Simulation summary

| Compound | System | Theory | Remark | Result |
|---|---|---|---|---|
| decomposition CHCHCCC* → CHCHC* + C2* on CuAl(001) in its η2 phase (Al/Cu-terminated, axes b < c < a) | - | harmonic transition-state theory on optB88-vdW//rev-vdW-DF2 | the same calculation in rev-vdW-DF2 missed its lab check on barriers; the surface itself rearranges | log10 of the forward rate constant in s⁻¹ at 200 °C -2.2; log10 of the forward rate constant in s⁻¹ at 300 °C 0.5; log10 of the forward rate constant in s⁻¹ at 400 °C 2.3; log10 of the reverse rate constant in s⁻¹ at 300 °C, per site at unit coverages 7.9 |
| elementary step cyclo[C(CH)CHCHCHCH]* + O* -> cyclo[C(C)CHCHCHCH]* + OH* on the Rh(100) surface | - | harmonic transition-state theory on RPBE//rev-vdW-DF2 | - | log10 of the forward reaction rate per site in s⁻¹ at unit coverages and 200 °C 2.1; log10 of the forward reaction rate per site in s⁻¹ at unit coverages and 300 °C 4.0; log10 of the forward reaction rate per site in s⁻¹ at unit coverages and 400 °C 5.3; log10 of the reverse rate constant in s⁻¹ at 300 °C, per site at unit coverages 2.6 |
| splitting of CH3NC(CH3)NCH* into CH3NC(CH3)N* and CH* on the NiAl(100) surface with aluminum as the outermost layer | - | harmonic transition-state theory on r2SCAN+rVV10//rev-vdW-DF2 | the same calculation in rev-vdW-DF2 missed its lab check on barriers | log10 of the forward rate constant in s⁻¹ at 200 °C 6.6; log10 of the forward rate constant in s⁻¹ at 300 °C 7.7; log10 of the forward rate constant in s⁻¹ at 400 °C 8.5; log10 of the reverse rate constant in s⁻¹ at 300 °C, per site at unit coverages -5.5 |
| the reaction RuCl2(CO)3* + H* → RuCl(CO)3* + HCl* on Al/Ru-terminated RuAl(110) | - | harmonic transition-state theory on RPBE//rev-vdW-DF2 | the barrier may be too low, as DFT didn't follow the whole path; the saddle is mainly another motion than the bond's breaking | log10 of the forward reaction rate per site in s⁻¹ at unit coverages and 200 °C -0.1; log10 of the forward reaction rate per site in s⁻¹ at unit coverages and 300 °C 2.4; log10 of the forward reaction rate per site in s⁻¹ at unit coverages and 400 °C 4.2; log10 of the reverse rate constant in s⁻¹ at 300 °C, per site at unit coverages 10.5 |
| reaction Si2Cl6* → 2 SiCl3* on Si-terminated tetragonal MoSi2(112) precovered with 3.0 (Cp) per nm² | A = 1.65 nm² | harmonic transition-state theory on RPBE//rev-vdW-DF2 | the surface itself rearranges; the layer rearranges into a higher form than its reference, and a lower one may exist; the search may have missed a lower arrangement of the layer; DFT didn't follow the whole path; may be too fast, as any rise to the separated fragments isn't counted; further bonds break past the saddle; the reactant is unbound in this method, so this means little | log10 of the forward rate constant in s⁻¹ at 200 °C -26.0; log10 of the forward rate constant in s⁻¹ at 300 °C -19.4; log10 of the forward rate constant in s⁻¹ at 400 °C -14.7 |
| reaction Ru(Me-amd)2(CO)2* → Ru(CH3NC(CH3)NCH2)(Me-amd)(CO)2* + H* on Ru(10-15) precovered with 5.9 O per nm² | 1.69 nm² cell, Me-amd: N,N'-dimethylacetamidinate | harmonic transition-state theory on r2SCAN+rVV10//rev-vdW-DF2 | the same calculation in rev-vdW-DF2 missed its lab check on clean surfaces' barriers; the layer rearranges into a higher form than its reference, and a lower one may exist; the search may have missed a lower arrangement of the layer; may be too fast, as any rise to the separated fragments isn't counted | log10 of the forward rate constant in s⁻¹ at 200 °C 0.9; log10 of the forward rate constant in s⁻¹ at 300 °C 3.0; log10 of the forward rate constant in s⁻¹ at 400 °C 4.5; decadic logarithm of the reactive sticking coefficient at 300 °C in the absence of blocking by the layer 0.0 |
| the reaction SiH3Cl* → SiH3* + Cl* on Co/Si-terminated CoSi(100) precovered with 4.3 PF3 per nm² | 1.17 nm² cell | harmonic transition-state theory on rev-vdW-DF2 | this method missed its lab check on clean surfaces' barriers; it may split as it lands | log10 of the forward rate constant in s⁻¹ at 200 °C 4.2; log10 of the forward rate constant in s⁻¹ at 300 °C 5.6; log10 of the forward rate constant in s⁻¹ at 400 °C 6.5 |
| CH3OH* dissociation to CH2OH* + H* on N(CH3)2/Mo(321) with 3.6 N(CH3)2 species/nm² | A = 1.11 nm² | harmonic transition-state theory on optB88-vdW//rev-vdW-DF2 | the same calculation in rev-vdW-DF2 missed its lab check on clean surfaces' barriers | log10 of the forward rate constant in s⁻¹ at 200 °C 4.4; log10 of the forward rate constant in s⁻¹ at 300 °C 5.8; log10 of the forward rate constant in s⁻¹ at 400 °C 6.8; log10 of the reverse rate constant in s⁻¹ at 300 °C, per site at unit coverages 4.1; decadic logarithm of the reactive sticking coefficient at 300 °C in the absence of blocking by the layer -7.8 |
| H transfer from adsorbed NH3 to adsorbed acac, giving Hacac* + NH2*, on Ir(100) | Hacac: acetylacetone (enol), acac: acetylacetonate | harmonic transition-state theory on rev-vdW-DF2 | this method missed its lab check on barriers | log10 of the forward reaction rate per site in s⁻¹ at unit coverages and 200 °C 1.8; log10 of the forward reaction rate per site in s⁻¹ at unit coverages and 300 °C 3.6; log10 of the forward reaction rate per site in s⁻¹ at unit coverages and 400 °C 4.8; log10 of the reverse rate constant in s⁻¹ at 300 °C, per site at unit coverages 3.2 |
| reaction Ni(CH2CHCH2)(Cp)* → Ni(CH2CHCH2)* + (Cp)* on Ni-terminated δ-Ni2Si(100) (axes b < a < c) precovered with 22.9 Ni per nm² | A = 1.05 nm² | harmonic transition-state theory on rev-vdW-DF2 | this method missed its lab check on clean surfaces' barriers; an adsorbate's ring lies on the surface, and has nearly left its metal; an adsorbed state may be short-lived; the program warned about an electronic state; may be too fast, as any rise to the separated fragments isn't counted | log10 of the forward rate constant in s⁻¹ at 200 °C 9.5; log10 of the forward rate constant in s⁻¹ at 300 °C 10.0; log10 of the forward rate constant in s⁻¹ at 400 °C 10.3 |
| reaction CoCp(CO)2* → Co(CO)2* + (Cp)* on Si-terminated CoSi2(111) precovered with 2.7 N(CH3)2 per nm² | A = 1.49 nm² | harmonic transition-state theory on optB88-vdW//rev-vdW-DF2 | the same calculation in rev-vdW-DF2 missed its lab check on clean surfaces' barriers; a lower path may have been missed; the saddle is mainly another motion than the bond's breaking; may be too fast, as any rise to the separated fragments isn't counted; DFT didn't follow the whole path | log10 of the forward rate constant in s⁻¹ at 200 °C 3.8; log10 of the forward rate constant in s⁻¹ at 300 °C 5.6; log10 of the forward rate constant in s⁻¹ at 400 °C 6.9; decadic logarithm of the reactive sticking coefficient at 300 °C in the absence of blocking by the layer -1.5 |
| surface reaction Hf(NH)F_ads → HfF_ads + NH_ads at the Hf/N-terminated (100) surface of HfN | - | harmonic transition-state theory on RPBE//rev-vdW-DF2 | the saddle has no imaginary mode on a rigid slab | log10 of the forward rate constant in s⁻¹ at 200 °C -14.4; log10 of the forward rate constant in s⁻¹ at 300 °C -9.6; log10 of the forward rate constant in s⁻¹ at 400 °C -6.2; log10 of the reverse rate constant in s⁻¹ at 300 °C, per site at unit coverages 5.4 |
| reaction Al(CH3CH(CH2)CH3)2Cl* → Al(CH3CH(CH2)CH3)Cl* + CH3CH(CH2)CH3* on Al/Cu-terminated θ-CuAl2(101) | - | harmonic transition-state theory on rev-vdW-DF2 | this method missed its lab check on barriers | log10 of the forward rate constant in s⁻¹ at 200 °C 8.4; log10 of the forward rate constant in s⁻¹ at 300 °C 9.1; log10 of the forward rate constant in s⁻¹ at 400 °C 9.6; log10 of the reverse rate constant in s⁻¹ at 300 °C, per site at unit coverages 8.3; log10 of the reaction probability per incident gas molecule at 300 °C 0.0 |
| the reaction AlCpCl2* → AlCpCl* + Cl* on Al-terminated D023-ZrAl3(110) | - | harmonic transition-state theory on optB88-vdW//rev-vdW-DF2 | the same calculation in rev-vdW-DF2 missed its lab check on barriers | log10 of the forward rate constant in s⁻¹ at 200 °C 12.0; log10 of the forward rate constant in s⁻¹ at 300 °C 12.1; log10 of the forward rate constant in s⁻¹ at 400 °C 12.2; log10 of the reverse rate constant in s⁻¹ at 300 °C, per site at unit coverages 11.7; log10 of the reaction probability per incident gas molecule at 300 °C 0.0 |
| HI* + O* → OH* + I* on an Al-terminated Ni2Al3(10-11) slab | - | harmonic transition-state theory on r2SCAN+rVV10//rev-vdW-DF2 | the same calculation in rev-vdW-DF2 missed its lab check on barriers | log10 of the forward reaction rate per site in s⁻¹ at unit coverages and 200 °C 11.0; log10 of the forward reaction rate per site in s⁻¹ at unit coverages and 300 °C 11.2; log10 of the forward reaction rate per site in s⁻¹ at unit coverages and 400 °C 11.3; log10 of the reverse rate constant in s⁻¹ at 300 °C, per site at unit coverages -1.6 |
| loss of one I from adsorbed SiI2N(C(CH3)(NCH(CH3)2))(CH(CH3)2) to adsorbed SiIN(C(CH3)(NCH(CH3)2))(CH(CH3)2) plus adsorbed I on Ni/Si-terminated NiSi(010) in the b < a < c setting | - | harmonic transition-state theory on rev-vdW-DF2 | this method missed its lab check on barriers | log10 of the forward rate constant in s⁻¹ at 200 °C 12.5; log10 of the forward rate constant in s⁻¹ at 300 °C 12.6; log10 of the forward rate constant in s⁻¹ at 400 °C 12.7; log10 of the reverse rate constant in s⁻¹ at 300 °C, per site at unit coverages 5.2 |